DFT results

r2SCAN+rVV10 gives a surface Ru atom (bonded to 9 Ru, and to I of the adsorbate; level with the adsorbate-free surface's top heavy atom; one of 9 alike) beside reacted TiI4 (split into I3Ti (on Ru) and I (on Ru)) on clean Ru(0001) (adsorbate coverage of 0.99 per nm²) (remark: other products may be lower) a lower end of the Ru–Ru bond-length range of 2.57 Å, a longest Ru-Ru bond distance of 2.73 Å and a substrate–adsorbate bond distance d(Ru–I) of 2.81 Å.